At the r2SCAN+rVV10 level, monoclinic (P21/c) ZrO2 with Y on 3.12% of the cation sites and Ta on 3.12% of the cation sites (stress-free, one quasi-random Zr30YTaO64 cell) (remark: not checked against measurements) shows an average high-frequency dielectric constant ε∞ of 4.89. According to DFT-PBEsol, the band of the Mo-O stretch of O bonded to Al and Mo (one mode per cell) at the reacting site before the step O-MoF5* + H2O → O-MoF4(OH)* + HF (earlier: MoF6 binds at O-H and loses F as HF) on hydroxylated α-Al2O3(0001), with 15.3 bridging OH per nm² (1.4 nm² cell) (remark: not checked against measurements; rough, from few k-points) has a sum of the two in-plane components of the infrared intensity per cell of 1.3 km/mol. At the r2SCAN+rVV10 level, the etch step (*Ge)2GeCl2 + HCl(g) → (*Ge)GeCl3 + *GeH (HCl breaking the Ge-Ge back bond; once the site has reacted with 1 Cl2) on (100)-(2×1) Si0.5Ge0.5 with one Cl on each dimer atom (at a site where one Ge atom starts bonded to Cl at 2.14, Cl at 2.25, Ge at 2.43, Ge at 2.53 Å, 1.22 nm² cell) (remark: includes the strain of a crowded layer; one random arrangement of the alloy) shows a ZPE correction to Ea (from the adsorbed state) of -0.02 eV, a ZPE(TS) − ZPE(separated reactants) of 0.01 eV, a ZPVE correction to the adsorption energy before reaction of 0.03 eV and a zero-point vibrational energy correction to the reaction energy, separated reactants to product of 0.07 eV. According to B3LYP-D4/C-PCM, the first intermediate in the aqueous oxidation of the Si-Si bond of SiH2(OH)-SiH(SiH3)2 (a cluster model of silicon) by H2O2 (3 further explicit waters, etchant at 1 mol/L, multistep oxidation; at this point: adduct) has an interatomic distance r(Si-Si) for the bond to the departing group of 2.367 Å. At the a collision-limit estimate on ωB97M(2)//PBE0-D3(BJ) level, the gas-phase reaction Ba(thd)2 → Ba(thd) + thd (thd: 2,2,6,6-tetramethyl-3,5-heptanedionato) (remark: not checked against measurements) shows an upper bound on log10(k∞/s⁻¹) at 200 °C of -31.6, an upper bound on log10(k∞/s⁻¹) at 300 °C of -22.4 and an upper bound on log10(k∞/s⁻¹) at 400 °C of -15.9. According to hybrid DFT (HSE06), a vacancy of O next to interstitial H in Si2N2O (Cmc21) (in its lowest form at each charge) (remark: the supercell may bias an open shell's anisotropy; not checked against measurements) has a dE_f/dε_∥ ((001) biaxial strain, tension positive, charge state -2, EF = E_VBM) of 53 meV/% and a first derivative of the defect formation energy with respect to tensile strain, [100] uniaxial stress, q = -2, Fermi level pinned at the top of the valence band of 30 meV/%. According to collision-limit rate theory on ωB97M-V//ωB97X-D3(BJ), AlF3 + HN(CH3)2 → Al(N(CH3)2)F2 + HF (protonolysis, gas phase) (remark: this method missed its lab check on rates; no saddle was found, and the real rate may be far lower; the pair may be trapped as a complex) has an upper bound on log10(k∞/cm³ molecule⁻¹ s⁻¹) at 100 °C of -21.0, an upper bound on log10(k∞/cm³ molecule⁻¹ s⁻¹) at 200 °C of -18.7, an upper bound on log10(k∞/cm³ molecule⁻¹ s⁻¹) at 300 °C of -17.1 and an upper bound on log10(k∞/cm³ molecule⁻¹ s⁻¹) at 400 °C of -16.0. According to PBEsol on HSE06+D3(BJ) geometries, the mean line of the regular W atoms inside the monolayer WSe2 in a stack of HfO2 (amorphous) on WSe2 (monolayer) (remark: one small model of the interface) has a standard deviation of per-atom W 4f shifts in the initial-state approximation of 0.06 eV. At the PBEsol on HSE06 geometries level, the point defect Fe_Si in beta-Si3N4 (charge +1, spin 5/2, about Cs symmetry, nucleus: Si with 4 N at 1.72 to 1.74 Å, 3.1 Å from the atom with the most spin, mean of 2 alike) (remark: a state with opposed spins is lower; not HSE06's ground state; not a gapped ground state in this method) shows an integrated spin magnetization in the atom's Voronoi volume of 0.012 electrons. At the rev-vdW-DF2 level, the elementary step Mo(cyclo[CCHCHCHCH])(ads) → Mo(ads) + cyclo[CCHCHCHCH](ads) on the Mo(321) surface (remark: this method puts whole depositions too far uphill) shows an energy change of the surface reaction, each species adsorbed on its own of 0.09 eV. At the DD-PBE0 on HSE06 geometries level, the point defect Co_Ga in GaN (charge -1, spin 3/2, about C3v symmetry, nucleus: N with 3 Ga at 1.91 Å and 1 Co at 2.03 Å, 2.03 Å from the atom with the most spin, mean of 4 alike) shows an isotropic part of the nitrogen-14 hyperfine tensor of 4.75 MHz, a ¹⁴N dipolar HFCC A_dip (A∥ = A_iso + 2A_dip) of 0.91 MHz, a quadrupolar coupling constant CQ for nitrogen-14 of -1.10 MHz and an integrated spin magnetization in the atom's Voronoi volume of 0.068 electrons. At the CCSD(T)//ωB97X-D3(BJ) level, the gas-phase dissociative electron attachment e⁻ + HCOF → CHF + O⁻ (remark: not checked against measurements) shows a thermodynamic threshold energy at 0 K of 6.52 eV. According to DFT (r2SCAN), a Ga atom (bonded to 4 O; 2.53 Å from the defect) at an O vacancy (charge +2; the missing O was bonded to 1 In, 1 Ga and 1 Zn; nearest metals In at 2.2 Å, Ga at 2.5 Å, Zn at 2.7 Å, Zn at 3.0 Å and Ga at 3.8 Å) in amorphous multicomponent oxide with In, Ga and Zn cations in a mole ratio of 1:3:2 (remark: not checked against measurements; a learned potential made the glass; includes a lasting rearrangement of the glass; without the cell's charged background, about 0.2 eV higher per unit of positive charge; with the core hole its sign may differ) has an initial-state chemical shift of the Ga 1s binding energy from its mean in the defect-free film of 0.57 eV and an initial-state contribution to the Ga 1s binding energy shift, referenced to the same atom with no defect present of 0.33 eV. According to r2SCAN+rVV10, titanium-doped wurtzite Al0.75Sc0.25N (12.5% of the cation sites) with 4.17% compensating cation vacancies (stress-free, Al28Sc12Ti6N48 SQS supercell, one configuration, monodomain) has a clamped-ion elastic stiffness constant c33 of 352 GPa. According to DFT (r2SCAN), interstitial H next to interstitial O in 4H-SiC (P63mc) (4H polytype, charge -1) (remark: such values missed their lab check) has a ΔEB(C 1s) w.r.t. perfect bulk (initial-state approx., 1 atom, 1.7 Å from defect center) of -1.09 eV, an initial-state C 1s core-level shift (CLS) in binding energy vs. pristine bulk, mean over 2 atoms 2.0 Å from the defect centre of -0.81 eV, a ΔEB(C 1s) w.r.t. perfect bulk (initial-state approx., 1 atom, 2.9 Å from defect center) of 0.42 eV, an initial-state C 1s core-level shift (CLS) in binding energy vs. pristine bulk, mean over 2 atoms 3.2 Å from the defect centre of -0.41 eV, a ΔEB(C 1s) w.r.t. perfect bulk (initial-state approx., 1 atom, 3.4 Å from defect center) of -0.59 eV and a ΔEB(C 1s) w.r.t. perfect bulk (initial-state approx., 1 atom, 4.5 Å from defect center) of -0.51 eV. According to DFT (r2SCAN), interstitial C in β-Ga2O3 (C2/m) (charge 0, on the O site with 3 Ga at 1.84 to 1.94 Å) has a Bader effective charge of an individual O atom at a distance of 3.9 Å from the defect center of -1.31 e and a Bader effective charge of an individual O atom at a distance of 4.7 Å from the defect center of -1.31 e. At the ωB97M-V//PBE0-D3(BJ) level, the gas-phase reaction ZnMe(NEt2) → ZnMe + NEt2 (remark: not checked against measurements) shows a BDE at 298 K of 296.9 kJ mol⁻¹, a ΔG (298 K, 1 bar) of 247 kJ mol⁻¹, a ΔG (500 K, 1 bar) of 212 kJ mol⁻¹ and a ΔG (700 K, 1 bar) of 177 kJ mol⁻¹. According to DFT-PBEsol, the point defect C_i in MgO (ground-state configuration along the migration path) (remark: not checked against measurements) has an isotropic elastic dipole in charge state +4 with the Fermi level at the VBM (positive for lattice expansion) of 27.3 eV. According to r2SCAN + Landauer transport, Ag on the Si sublattice at the (011) twin in C54 TiSi2 (coverage of 0.88 solute atoms per nm², with c the longest axis and a the shortest) (remark: this method missed its lab check on pure metals' clean boundaries; may not be converged) has a RA_doped − RA_clean of 0.321 fΩ m², a RA product of 1.15 fΩ m², a mean electron reflectivity of 41.3 % and a ballistic Landauer conductance per unit area of 0.3595 ×10¹⁵ S/m². According to r2SCAN+rVV10, the reaction [C5H13O2Si]* + Ru(chd)(CO)3 → [C5H13O2Si]Ru(chd)(CO)2* + CO (Ru(chd)(CO)3 = tricarbonyl(1,3-cyclohexadiene)ruthenium) at a full inhibitor layer of trimethoxy(propyl)silane (bound by Si(nPr)(OMe)3 + H* → SiC5H13O2* + CH4O; 2.8 per nm²) on non-crystalline SiO2 with 4.1 surface OH groups per square nanometer (surface cell area 1.45 nm²) (remark: an unconfirmed saddle; one patch of a glass that a learned potential made; the slab has a lower form) has a TS bond length of the reacting Ru–O pair of 2.92 Å and a TS bond length of the reacting Ru–C pair of 3.03 Å. According to HSE06 on r2SCAN+rVV10 geometries, calcium-doped HfO2, antipolar orthorhombic phase (Pbca), 3.12% of cation sites doped, 1.56% of oxygen sites vacant as compensation (in-plane lattice fixed to the polar phase's (111) plane at 0% biaxial strain, most stable orientation of this phase, one Hf31CaO63 special quasirandom structure) (remark: not checked against measurements) has a calculated bandgap (counting any defect levels) of 5.45 eV. At the rev-vdW-DF2 with HSE06 band edges level, Mo on Ge's site in GeSi3 (P-4m2) (an ordered alloy, with the pure elements as reservoirs) (remark: not checked against measurements) shows a defect formation energy with EF halfway between the VBM and CBM of 3.05 eV and a stable charge state q at midgap EF of 0.00 e. According to DFT (r2SCAN), an In atom (bonded to 6 O; 3.51 Å from the defect) at interstitial H (charge -1; as H on metal; nearest metals In at 2.0 Å, In at 2.1 Å, Zn at 2.4 Å, Zn at 2.6 Å and Zn at 2.7 Å) in amorphous In-Zn oxide (In:Zn = 1:3) (remark: such values missed their lab check, which had only other elements; a learned potential made the glass; usually not the lowest form at this charge) has a QCC C_Q for In-115 of 154 MHz and an EFG asymmetry parameter η of 0.84. According to HISS, the point defect In_As in CuAu-type GaInAs2 (total spin moment of 1 μB in the +1 charge state and 0 μB in the 0 charge state) (remark: such barriers missed their lab check, and real ones can be far lower) has a classical barrier to electron trapping by the defect in charge state +1, from configuration-coordinate curves of 0.13 eV, a non-radiative electron-capture barrier by Marcus theory, starting from charge state +1 of 0.14 eV and a Marcus barrier for hole capture in charge state 0 of 0.00 eV. At the B2GP-PLYP-D3(BJ)//ωB97X-D3(BJ) level, the reaction SOBr(g) + e⁻ → SO⁻(g) + Br(g) (remark: not checked against measurements) shows a thermodynamic threshold energy at 0 K of 0.68 eV. At the DFT (r2SCAN) level, P at the Σ3 (111)[1-10] symmetric tilt grain boundary (coherent twin) in fcc Ir (substituting for Ir, 5.21 solute atoms per nm²) shows a d_min(P-Ir) of 2.40 Å, a QTAIM (Bader) atomic charge of the P solute of 0.14 e and an extra boundary-normal displacement of the grains compared with the clean boundary (positive = expansion) of -0.03 Å. At the r2SCAN-D4/SMD//B3LYP-D4 level, the aqueous cleavage of the Si-N bond of Si(NHSiH3)2F-NHSiH3 (a cluster model of silicon nitride) by HF with H3PO4 (3 further explicit waters, etchant at 1 mol/L, its parts already together, associative path) (remark: this method missed its lab check; ωB97M-V's Si-N barriers are far below those from measured etch rates) shows a Δ‡G at 25 °C (greatest increase from the reactants or any preceding local minimum, counting those off the path) of 72.2 kJ mol⁻¹ and a log10 of the per-bond transition state theory rate in s⁻¹ at 25 °C with 1 M preformed etchant complex of 0.1. According to ωB97M-V//r2SCAN+rVV10, the reaction Al* + CO(g) → Al(CO)* at a top Al atom (originally bonded to 5 F) on α-AlF3, (11-20) surface (1.39 nm² supercell) (remark: not checked against measurements) has an energy of reaction for ligand uptake of -0.75 eV. At the r2SCAN+rVV10 level, lanthanum and tantalum co-doped tetragonal-phase ZrO2 (P42/nmc), at 6.25% and 6.25% of cation sites, respectively (in-plane lattice fixed to the polar phase's (001) plane at -2% biaxial strain, most stable orientation of this phase, one Zr28La2Ta2O64 special quasirandom structure) shows an effective number of nearest neighbors of O of 3.2 and a mean bond distance of O to its bonded neighbours of 2.143 Å. According to r2SCAN+rVV10, anatase TiO2 with 2 Al for Ti and 1 O vacancy in 8 formula units (lowest arrangement found, (101) film at -2% biaxial strain, space group P-1) (remark: not checked against measurements; the anatase cell is partly reconstructed; functionals give different space groups; for one orientation of the dopants) has an O-projected weight of the valence band edge of 0.96 and a Ti contribution to the conduction band minimum of 0.97. At the DFT (r2SCAN) level, substitutional Al on the Co site at the Σ3 (112)[1-10] symmetric tilt grain boundary in CoSi2 (fluorite structure) (substitutional at the most open Co site, one solute per 1.04 nm²) (remark: not checked against measurements) shows an energy change on moving the solute from a substitutional site in bulk CoSi2 to the segregation site of -0.31 eV. At the DFT-PBEsol level, amorphous Ta54Al36C10 (melt-quenched) (remark: a learned potential made the glass) shows a DOS at the Fermi level of 0.54 states/(eV atom).